Simulation summary

1. CdZn4Se4S [Imm2]: ensemble Monte Carlo (on r2SCAN's valleys corrected by HSE06) relative decrease in electron velocity between the peak-velocity field and twice that field 36 %, electron vd,max 1.90 10⁷ cm/s, electric field to reach 90% of the maximum electron drift velocity 26 kV/cm, Monte Carlo electron mobility along the field 810 cm² V⁻¹ s⁻¹, field E_peak of maximum electron drift velocity 34 kV/cm, average electron energy at 20 kV/cm 0.087 eV
2. CuAlSeS [I2_12_12_1]: ensemble Monte Carlo (on r2SCAN's valleys corrected by HSE06) relative decrease in electron velocity between the peak-velocity field and twice that field 14 %, electron vd,max 1.472 10⁷ cm/s, electric field to reach 90% of the maximum electron drift velocity 36 kV/cm, Monte Carlo electron mobility along the field 730 cm² V⁻¹ s⁻¹, average electron energy at 100 kV/cm 0.324 eV, average electron transit velocity for the first 50 nm traveled in a 100 kV/cm field 1.88 10⁷ cm/s